Simulation summary

- pristine TiN(100) against an amorphous SiO2 surface carrying 4.1 OH groups per nm², initial uptake of (benzene)(1,3-cyclohexadiene)ruthenium after the inhibitor (dimethylamino)trimethylsilane (100 Pa; a full layer wherever it stays), precursor at 10 Pa: transition-state theory on optB88-vdW//r2SCAN+rVV10 (no better than guessing on published processes) (remark: r2SCAN+rVV10 missed its lab check on sticking probabilities; first steps on ideal surfaces, not a film's selectivity; one patch of a glass that a learned potential made; the limits are for a further step that takes 1 s or no time; the slab has a lower form; this approach missed its lab check on selectivity; uptake on SiO2 is rough; uptake on TiN(100) may be too high) lower bound on log₁₀(r_TiN(100)/r_SiO2) at 150 °C 36.6, lower bound on log₁₀(r_TiN(100)/r_SiO2) at 250 °C 30.7, upper limit of the common logarithm of the ratio of the uptake rate on the (100) surface of TiN to that on SiO2 at 150 °C 45.8, upper limit of the common logarithm of the ratio of the uptake rate on the (100) surface of TiN to that on SiO2 at 250 °C 40.0